hydroxylated wurtzite ZnO(0001), with 5.6 bridging OH per nm², recoil ejection of Zn from the surface, kick along the outward normal to the Zn atom, which has 4 Zn-O bonds to the surface and lies 2.37 Å below the highest atom, 1.08 nm² cell at 0 K, one trajectory after a recoil of 12.24 eV, the departing fragment being the kicked atoms with any ligands that hung on them, less any that have broken away; r2SCAN molecular dynamics; E$_{⊥}$ of the departing fragment at 91.23 fs 2.48 eV; E$_{⊥}$ of the departing fragment at 109.23 fs 2.69 eV; E$_{⊥}$ of the departing fragment at 127.23 fs 2.04 eV